Compound  Symmetry  Functional  Remark  ΔH_f [eV per atom]
InSeBr (indium selenide bromide)  P63mc  r²SCAN+D4  -  -0.92
ScGa2InN4  Pmm2  PET-OMat-S (machine-learned potential)  -  -0.60
Co6Fe2Lu3Ni  R-3m  WC  doubtful: it includes the strain energy of another functional's geometry  -0.23
VNb3C2N2  P3m1  HSE06  -  -0.72
CHf3N3Nb  Amm2  r2SCAN  doubtful: two programs disagree under PBEsol  -1.57
Cd3Mg2Se3Te2  R3m  PET-OMat-S (machine-learned potential)  -  -0.76
Mo4CoNi3Si4  Pm  mBEEF  doubtful: it includes the strain energy of another functional's geometry  -0.43
C3LuTi3  Cc  HSE06  doubtful: it includes the strain energy of another functional's geometry  -0.60
La2MnNi3Pb4  P-4m2  MS-B86bl  not the ground state; doubtful: it includes the strain energy of another functional's geometry  -0.27
Al3Cu3MoNb  Pmm2  MACE-MPA-0 (machine-learned potential)  -  -0.02
CuMoRh4  I422  r2SCAN  -  0.17
Cu3AuLi6  C2  PBEsol  -  -0.11